[r²SCAN+SOC] NaP2 (C2/m): valence-band spin-splitting energy = 0.00 meV, valence-band spin-splitting strength α_v = 0.00 eV Å, conduction band spin-splitting energy = 0.00 meV, linear spin-splitting coefficient of the conduction band = 0.00 eV Å
[r²SCAN] Ag2Nb3TeSe6 (No. 38): electric field gradient (EFG) V_zz at silver nuclei = 8.80 ×10²¹ V/m², Ag quadrupolar asymmetry parameter η_Q = 0.50, electric field gradient (EFG) V_zz at tellurium nuclei = 77.7 ×10²¹ V/m², Te quadrupolar asymmetry parameter η_Q = 0.03
[r²SCAN] CaIr2 (No. 194): N(E_F) including spin-orbit coupling = 0.78 per eV per atom, cohesive energy per atom with spin-orbit coupling (SOC) = 5.50 eV/atom
[r²SCAN] NdCuGa3 (No. 107): DOS(E_F) = 0.26 per eV per atom
[r²SCAN] CuAu2F12 (No. 15): shear modulus = 14.6 GPa, modulus of elasticity in tension = 38.3 GPa, ν = 0.32, theoretical density = 5.93 g/cc, bulk modulus (K) = 33.3 GPa, universal anisotropic index = 0.83
[r²SCAN] AgZnIn2 (No. 166): electric field gradient (EFG) V_zz at silver nuclei = -3.52 ×10²¹ V/m², Ag quadrupolar asymmetry parameter η_Q = 0.00, electric field gradient (EFG) V_zz at zinc nuclei = -4.09 ×10²¹ V/m², Zn quadrupolar asymmetry parameter η_Q = 0.00, absolute value of eQV_zz/h at the zinc nucleus = 12.1 MHz, highest Zn NQR frequency = 3.62 MHz
[r²SCAN] NiRuCuSi (F-43m): Drude plasma frequency = 5.11 eV, √⟨v_F²⟩ = 5.16 ×10⁵ m/s, ρ·λ = 10.9 ×10⁻¹⁶ Ω m²
[r²SCAN] zavaritskite (BiOF) (P4/nmm): hull distance = 23 meV/atom, E_coh = 3.92 eV/atom, theoretical density = 8.88 g/cc, ΔH_f (incl. SOC) = -1.747 eV/atom; vs experimental value: density = 9.1 g/cm³ (E0_1 type)
[r²SCAN] MgNbCo2 (Fm-3m): ⟨q_Bader⟩(Mg) = 1.57 e, ⟨q_Bader⟩(Nb) = 0.76 e, ⟨q_Bader⟩(Co) = -1.17 e
[r²SCAN+rVV10] ZnIn2Te3S (No. 1): effective mass m_n* for electrons 11° away from [1−1−1] = 0.16 m₀, effective mass m_n* for electrons 14° away from [101] = 0.18 m₀, effective mass m_n* for electrons 15° away from [11−1] = 0.33 m₀
[r²SCAN+U+rVV10] Tl2InCrCl6 (No. 148): effective hole mass parallel to the ab plane = 1.1 m₀, c-axis hole mass m_h,c = 1.3 m₀
[r²SCAN] YIn2 (Imma): average imaginary part of the interband relative permittivity (800–2500 nm) = 30
[r²SCAN] La3PdAl3Ge2 (No. 189): volume-normalised absorption cross-section of a small spherical particle in water over 400–700 nm = 13 μm²/μm³, volume-normalised absorption cross-section of a small spherical particle in water over 700–1350 nm = 3.8 μm²/μm³
[r²SCAN+rVV10] Ba3Po2Se (No. 164): electric field gradient (EFG) V_zz at polonium nuclei = 4.95 ×10²¹ V/m², Po quadrupolar asymmetry parameter η_Q = 0.00, electric field gradient (EFG) V_zz at selenium nuclei = -2.27 ×10²¹ V/m², Se quadrupolar asymmetry parameter η_Q = 0.00
[r²SCAN+rVV10] C12H14N4O6 (No. 2): ⟨q_Bader⟩(C) = 0.85 e, ⟨q_Bader⟩(H) = 0.17 e, ⟨q_Bader⟩(O) = -1.23 e, ⟨q_Bader⟩(N) = -1.30 e
[r²SCAN] Pd6SnBi (No. 123): imaginary dielectric function ε_2 (interband only) at 0.5 eV = 38, imaginary dielectric function ε_2 (interband only) at 0.75 eV = 27, imaginary dielectric function ε_2 (interband only) at 1 eV = 34, imaginary dielectric function ε_2 (interband only) at 1.25 eV = 47, imaginary dielectric function ε_2 (interband only) at 1.5 eV = 39, imaginary dielectric function ε_2 (interband only) at 2 eV = 34